MACE-MPA-0 (machine-learned potential) run on HfZr₄CN₄ [R3m] (remark: without LO-TO splitting) finished: top zone-centre optical mode = 528 1/cm